DFT results

Task: estimate the DFT (r2SCAN) result for Pd₃Ca₂Ge [R3̄m, #166].
Answer: mean phonon frequency (Ca) 164 cm-1, mean phonon frequency (Pd) 119 cm-1 and mean phonon frequency (Ge) 146 cm-1

Q: What does r2SCAN+rVV10 give for CuGeS₃ [P2₁/m, #11]?
A: The mean phonon frequency (Cu) is 150 cm-1, the mean phonon frequency (Ge) is 202 cm-1 and the mean phonon frequency (S) is 248 cm-1.